DFT results

crystal, symmetry, system, method, remark, "near-Fermi-level density of states (DOS, window half-width ≈ 0.4 eV) [states/eV per atom]"
hexagonal HfN₂Ti, "P6₃/mmc, hexagonal", -, MS-PBEl, -, 0.125
rock-salt titanium mononitride, -, "scandium at the titanium position, with 6.25% scandium", LAK, -, 0.389
hexagonal BaPPd, "P6̄m2, hexagonal", "neutral palladium on the phosphorus site, 24-site supercell", r2SCAN meta-GGA, doubtful, 0.487
SrPt4In, F-43m, "Tl substituting for In, 1 in 4", DFT (PBEsol), -, 0.397
tetragonal Ge₄MoSi₄W₃, "P4mm, tetragonal", "neutral germanium monovacancy (next to 1 Ge, 4 Si and 5 W), 48-site supercell", r2SCAN meta-GGA, -, 0.232
triclinic Ag₂BiF₈Sr, "P1̄, triclinic", "neutral silver self-interstitial, 36-site supercell", DFT (PBEsol), "doubtful: the average over energy may be far from the value at the Fermi level itself, and can even change the other way", 0.513
tetragonal AlCaPt₂Sc, "I4̄m2, tetragonal", "neutral aluminum on the calcium site, 25-site supercell", r2SCAN meta-GGA, -, 0.500
triclinic Pd₂Pt, "P1̄, triclinic", -, r2SCAN meta-GGA, -, 1.608